{"compound": "Ni2ScY", "space_group": "#225", "method": "DFT-r2SCAN", "imaginary part of the interband dielectric function at 0.5 eV": 3.8, "imaginary part of the interband dielectric function at 0.75 eV": 12, "imaginary part of the interband dielectric function at 1 eV": 16, "imaginary part of the interband dielectric function at 1.25 eV": 15, "imaginary part of the interband dielectric function at 1.5 eV": 10, "imaginary part of the interband dielectric function at 2 eV": 8.7}
{"compound": "Ga2Cu2Sc", "space_group": "#71", "method": "DFT-r2SCAN", "imaginary part of the interband dielectric function at 3 eV": 13, "imaginary part of the interband dielectric function at 5 eV": 9.4}
{"compound": "BiLa4TeSe2", "space_group": "#10", "method": "r2SCAN+rVV10", "imaginary part of the interband dielectric function at 0.5 eV": 53, "imaginary part of the interband dielectric function at 0.75 eV": 29, "imaginary part of the interband dielectric function at 1 eV": 9.9, "imaginary part of the interband dielectric function at 1.25 eV": 4.7, "imaginary part of the interband dielectric function at 1.5 eV": 3.5, "imaginary part of the interband dielectric function at 2 eV": 4.4}
{"compound": "LaNiZn", "space_group": "P-62m", "method": "DFT-r2SCAN", "imaginary part of the interband dielectric function at 0.5 eV": 92, "imaginary part of the interband dielectric function at 0.75 eV": 58, "imaginary part of the interband dielectric function at 1 eV": 34, "imaginary part of the interband dielectric function at 1.25 eV": 36, "imaginary part of the interband dielectric function at 1.5 eV": 23, "imaginary part of the interband dielectric function at 2 eV": 22}
{"compound": "ZnRhLa2", "space_group": "#10", "method": "DFT-r2SCAN", "imaginary part of the interband dielectric function at 0.5 eV": 38, "imaginary part of the interband dielectric function at 0.75 eV": 34, "imaginary part of the interband dielectric function at 1 eV": 36, "imaginary part of the interband dielectric function at 1.25 eV": 30, "imaginary part of the interband dielectric function at 1.5 eV": 26, "imaginary part of the interband dielectric function at 2 eV": 21}
{"compound": "AlSc2B6", "space_group": "#191", "method": "DFT-r2SCAN", "imaginary part of the interband dielectric function at 0.5 eV": 53, "imaginary part of the interband dielectric function at 0.75 eV": 34, "imaginary part of the interband dielectric function at 1 eV": 19, "imaginary part of the interband dielectric function at 1.25 eV": 14, "imaginary part of the interband dielectric function at 1.5 eV": 10, "imaginary part of the interband dielectric function at 2 eV": 6.3}
{"compound": "Zn2TiMg", "space_group": "#225", "method": "DFT-r2SCAN", "imaginary part of the interband dielectric function at 0.5 eV": 79, "imaginary part of the interband dielectric function at 0.75 eV": 50, "imaginary part of the interband dielectric function at 1 eV": 25, "imaginary part of the interband dielectric function at 1.25 eV": 19, "imaginary part of the interband dielectric function at 1.5 eV": 18, "imaginary part of the interband dielectric function at 2 eV": 17}
{"compound": "LaNi3Pd2", "space_group": "P6/mmm", "method": "DFT-r2SCAN", "imaginary part of the interband dielectric function at 0.5 eV": 44, "imaginary part of the interband dielectric function at 0.75 eV": 30, "imaginary part of the interband dielectric function at 1 eV": 37, "imaginary part of the interband dielectric function at 1.25 eV": 34, "imaginary part of the interband dielectric function at 1.5 eV": 31, "imaginary part of the interband dielectric function at 2 eV": 22}
{"compound": "Rh5HfMg2B2", "space_group": "#127", "method": "DFT-r2SCAN", "imaginary part of the interband dielectric function at 0.5 eV": 101, "imaginary part of the interband dielectric function at 0.75 eV": 41, "imaginary part of the interband dielectric function at 1 eV": 22, "imaginary part of the interband dielectric function at 1.25 eV": 18, "imaginary part of the interband dielectric function at 1.5 eV": 18, "imaginary part of the interband dielectric function at 2 eV": 19}
{"compound": "Rh4CaGe2", "space_group": "#136", "method": "DFT-r2SCAN", "imaginary part of the interband dielectric function at 0.5 eV": 50, "imaginary part of the interband dielectric function at 0.75 eV": 46, "imaginary part of the interband dielectric function at 1 eV": 40, "imaginary part of the interband dielectric function at 1.25 eV": 32, "imaginary part of the interband dielectric function at 1.5 eV": 31, "imaginary part of the interband dielectric function at 2 eV": 27}
{"compound": "Pt2RhFe", "space_group": "#123", "method": "DFT-r2SCAN", "imaginary part of the interband dielectric function at 0.5 eV": 65, "imaginary part of the interband dielectric function at 0.75 eV": 54, "imaginary part of the interband dielectric function at 1 eV": 46, "imaginary part of the interband dielectric function at 1.25 eV": 39, "imaginary part of the interband dielectric function at 1.5 eV": 37, "imaginary part of the interband dielectric function at 2 eV": 30}
{"compound": "Au2Rh2Ca7", "space_group": "#44", "method": "DFT-r2SCAN", "imaginary part of the interband dielectric function at 3 eV": 7.1, "imaginary part of the interband dielectric function at 5 eV": 3.2}
{"compound": "GaFe2", "space_group": "#194", "method": "DFT-r2SCAN", "imaginary part of the interband dielectric function at 3 eV": 11, "imaginary part of the interband dielectric function at 5 eV": 6.7}
{"compound": "Ru4MoSc3", "space_group": "#166", "method": "DFT-r2SCAN", "imaginary part of the interband dielectric function at 3 eV": 23, "imaginary part of the interband dielectric function at 5 eV": 15}
{"compound": "InAu6Pd5", "space_group": "#65", "method": "DFT-r2SCAN", "imaginary part of the interband dielectric function at 3 eV": 11, "imaginary part of the interband dielectric function at 5 eV": 5.1}
{"compound": "IrZr4Si", "space_group": "#124", "method": "DFT-r2SCAN", "imaginary part of the interband dielectric function at 0.5 eV": 89, "imaginary part of the interband dielectric function at 0.75 eV": 50, "imaginary part of the interband dielectric function at 1 eV": 38, "imaginary part of the interband dielectric function at 1.25 eV": 38, "imaginary part of the interband dielectric function at 1.5 eV": 27, "imaginary part of the interband dielectric function at 2 eV": 20}
{"compound": "GaZn6Ag", "space_group": "#38", "method": "DFT-r2SCAN", "imaginary part of the interband dielectric function at 3 eV": 11, "imaginary part of the interband dielectric function at 5 eV": 2.1}
{"compound": "CuPt2", "space_group": "#63", "method": "DFT-r2SCAN", "imaginary part of the interband dielectric function at 3 eV": 12, "imaginary part of the interband dielectric function at 5 eV": 4.9}
{"compound": "Pd2Cu3Zn4", "space_group": "C2/m", "method": "DFT-r2SCAN", "imaginary part of the interband dielectric function at 3 eV": 6.7, "imaginary part of the interband dielectric function at 5 eV": 6.1}
{"compound": "Al3CuPd4", "space_group": "#123", "method": "DFT-r2SCAN", "imaginary part of the interband dielectric function at 0.5 eV": 35, "imaginary part of the interband dielectric function at 0.75 eV": 24, "imaginary part of the interband dielectric function at 1 eV": 16, "imaginary part of the interband dielectric function at 1.25 eV": 11, "imaginary part of the interband dielectric function at 1.5 eV": 16, "imaginary part of the interband dielectric function at 2 eV": 7.8}
{"compound": "Ga2Pt3Y", "space_group": "#191", "method": "DFT-r2SCAN", "imaginary part of the interband dielectric function at 3 eV": 8.4, "imaginary part of the interband dielectric function at 5 eV": 8.5}
{"compound": "Ga6CuRh", "space_group": "#65", "method": "DFT-r2SCAN", "imaginary part of the interband dielectric function at 0.5 eV": 83, "imaginary part of the interband dielectric function at 0.75 eV": 49, "imaginary part of the interband dielectric function at 1 eV": 37, "imaginary part of the interband dielectric function at 1.25 eV": 28, "imaginary part of the interband dielectric function at 1.5 eV": 25, "imaginary part of the interband dielectric function at 2 eV": 17}
{"compound": "Tc3Sc3Pa", "space_group": "#160", "method": "DFT-r2SCAN", "imaginary part of the interband dielectric function at 3 eV": 23, "imaginary part of the interband dielectric function at 5 eV": 11}
{"compound": "In4IrRhBa2", "space_group": "#38", "method": "DFT-r2SCAN", "imaginary part of the interband dielectric function at 3 eV": 11, "imaginary part of the interband dielectric function at 5 eV": 5.5}